Calculations on orthorhombic CSi3 (Imm2, orthorhombic) (-1.5% biaxial strain parallel to (001)) with Tersoff (force field) yield a lowest q = 0 optical phonon frequency ν_opt (minus sign if imaginary) of 179.0 1/cm. With DFT-PBEsol, we obtain for orthorhombic NbPt8V (Cmmm, orthorhombic) (using the NbVAu8 cell parameters) a lowest q = 0 optical phonon frequency ν_opt (minus sign if imaginary) of 38.59 1/cm. With PET-OMat-S (machine-learned potential), we obtain for VRh7 (Fm-3m) a lowest q = 0 optical phonon frequency ν_opt (minus sign if imaginary) of 87.38 1/cm. Calculations on orthorhombic Ag2GeS2Te (Imm2, orthorhombic) with DFT-r2SCAN yield a lowest q = 0 optical phonon frequency ν_opt (minus sign if imaginary) of 29.30 1/cm, a direction-averaged lattice contribution to the thermal conductivity at 300 K of 0.482 W m⁻¹ K⁻¹ and an average lattice thermal conductivity of the isotopically pure crystal at 300 K of 0.485 W m⁻¹ K⁻¹. With DFT-PBEsol, we obtain for CaLaCu2As2 (P-3m1) a lowest q = 0 optical phonon frequency ν_opt (minus sign if imaginary) of 91.19 1/cm, a phonon-limited basal-plane resistivity at 300 K of 36.96 micro-ohm cm, a phonon resistivity ρ_ph parallel to c at T = 300 K of 153.9 micro-ohm cm, an EPC constant λ of 0.296 and a mean free path of electrons at 300 K of 5.794 nm. With PET-OMAD-S (machine-learned potential), we obtain for trigonal N4TiV2W (P3m1, trigonal) a lowest q = 0 optical phonon frequency ν_opt (minus sign if imaginary) of 125.5 1/cm. Calculations on trigonal AsIn4N3 (P3m1, trigonal) with PET-OMat-S (machine-learned potential) yield a lowest q = 0 optical phonon frequency ν_opt (minus sign if imaginary) of 37.85 1/cm. With Stillinger-Weber (force field), we obtain for Hg7S2Se3Te2 (R3m) a lowest q = 0 optical phonon frequency ν_opt (minus sign if imaginary) of 18.53 1/cm. With DFT-r2SCAN, we obtain for hexagonal HgSnSr (P63mc, hexagonal) ([0001] axis strained uniaxially by -1%) a lowest q = 0 optical phonon frequency ν_opt (minus sign if imaginary) of 47.19 1/cm. With DFT-PBEsol, we obtain for WPt2 (Immm) (+1% biaxial strain in the (001) plane) a lowest q = 0 optical phonon frequency ν_opt (minus sign if imaginary) of 106.7 1/cm. With DFT-r2SCAN, we obtain for HfW2C2 (Immm) (on the lattice of TiW2C2) a lowest q = 0 optical phonon frequency ν_opt (minus sign if imaginary) of 156.1 1/cm. Calculations on beta-O3W (Pbcn, orthorhombic) (at p = 9 GPa) with SevenNet-0 (machine-learned potential) yield a lowest q = 0 optical phonon frequency ν_opt (minus sign if imaginary) of -98.66 1/cm.